Simulation summary

| Crystal | Symmetry | System | Functional | Result | experimental value |
|---|---|---|---|---|---|
| MgPtZn | Imma | - | GGA-PBEsol | density ρ 9.90 g cm⁻³; formation energy with respect to competing phases -20 meV per atom; DOS at the Fermi level 0.31 per eV per atom | - |
| tetragonal W2Si | #140 | - | r²SCAN | density ρ 15.17 g cm⁻³; formation energy with respect to competing phases 22 meV per atom; DOS at the Fermi level 0.54 per eV per atom | - |
| monoclinic AgSbO2(OH)2 | #12 | - | rev-vdW-DF2 | density ρ 5.12 g cm⁻³; formation energy with respect to competing phases 48 meV per atom | - |
| tetragonal Rh2Ir3 | #139 | - | r²SCAN | density ρ 18.55 g cm⁻³; formation energy with respect to competing phases 11 meV per atom; E_coh 6.47 eV per atom; DOS at the Fermi level 1.09 per eV per atom | - |
| PtMoO4 | C2/c | - | r²SCAN | density ρ 6.11 g cm⁻³; formation energy with respect to competing phases 79 meV per atom; E_coh 5.25 eV per atom | - |
| orthorhombic BiHf7Zr8O32 | #35 | ISPIN = 1 | r²SCAN | density ρ 8.19 g cm⁻³; E_coh 7.37 eV per atom | - |
| rhombohedral Hf2BBi2 | #166 | - | r²SCAN | density ρ 10.89 g cm⁻³; formation energy with respect to competing phases 15 meV per atom; E_coh 5.16 eV per atom; DOS at the Fermi level 0.27 per eV per atom | - |
| Zr5Pd6Sn9 | P2221 | - | r²SCAN | density ρ 8.15 g cm⁻³; E_coh 4.79 eV per atom; DOS at the Fermi level 0.101 per eV per atom | - |
| triclinic La7Cu16SnO32 | #1 | - | HSE | density ρ 6.59 g cm⁻³; formation energy with respect to competing phases 45 meV per atom | - |
| YMgCo4 | F-43m | - | r²SCAN | density ρ 6.70 g cm⁻³; E_coh 4.19 eV per atom; DOS at the Fermi level 1.075 per eV per atom | - |
| orthorhombic Cs7NaPt4Br8Cl16 | #35 | - | HSEsol | density ρ 4.42 g cm⁻³; formation energy with respect to competing phases 12 meV per atom | - |
| monoclinic W5RuOsIr5 | #10 | - | r²SCAN | density ρ 20.45 g cm⁻³; formation energy with respect to competing phases 39 meV per atom; E_coh 7.73 eV per atom; DOS at the Fermi level 0.57 per eV per atom | - |
| trigonal Ni6Cu3InGa2 | #164 | - | r²SCAN | density ρ 9.24 g cm⁻³; formation energy with respect to competing phases 68 meV per atom; E_coh 4.12 eV per atom; DOS at the Fermi level 0.53 per eV per atom | - |
| tetragonal W3ReSi8 | #123 | - | r²SCAN | density ρ 10.01 g cm⁻³; E_coh 6.03 eV per atom; DOS at the Fermi level 0.167 per eV per atom | - |
| tetragonal Lu7NiPt16Cu8 | #139 | - | r²SCAN | density ρ 16.21 g cm⁻³; E_coh 5.74 eV per atom; DOS at the Fermi level 0.20 per eV per atom | - |
| orthorhombic In4SbAs3 | #63 | - | r2SCAN+rVV10 | density ρ 5.35 g cm⁻³; formation energy with respect to competing phases 87 meV per atom; E_coh 3.05 eV per atom | - |
| Rb3SeS4 | P-4c2 | - | r2SCAN+rVV10 | density ρ 2.74 g cm⁻³; E_coh 2.92 eV per atom | - |
| CuPt-ordered InGaP2 | #160 | - | r2SCAN+rVV10 | density ρ 4.50 g cm⁻³; formation energy with respect to competing phases 41 meV per atom; E_coh 3.59 eV per atom | - |
| triclinic Sr4AgScTe2O12 | #2 | - | r²SCAN | density ρ 5.81 g cm⁻³; formation energy with respect to competing phases -8 meV per atom; E_coh 5.02 eV per atom | - |
| cubic perovskite CsMgCl3 | #221 | - | r2SCAN+rVV10 | density ρ 3.43 g cm⁻³; formation energy with respect to competing phases 15 meV per atom; E_coh 3.63 eV per atom | CsMgCl3 (hexagonal, CsNiCl3 type, P63/mmc): density = 3.07 g/cm³ (single crystal, directly measured density) |
| tetragonal Pa2N3F | #132 | - | SCAN | density ρ 10.74 g cm⁻³ | - |
| trigonal In2Ti4N3 | #164 | - | r²SCAN | density ρ 6.54 g cm⁻³; formation energy with respect to competing phases 55 meV per atom; E_coh 5.56 eV per atom; DOS at the Fermi level 0.44 per eV per atom | - |
| cubic Gd2Ti2O7 | #227 | - | r²SCAN | density ρ 6.58 g cm⁻³; formation energy with respect to competing phases -7 meV per atom; E_coh 6.98 eV per atom | density = 6660 kg/m³ |
| rhombohedral Ba4CuZn3Si19 | #161 | - | r²SCAN | density ρ 3.97 g cm⁻³; formation energy with respect to competing phases 62 meV per atom; E_coh 4.10 eV per atom; DOS at the Fermi level 0.16 per eV per atom | - |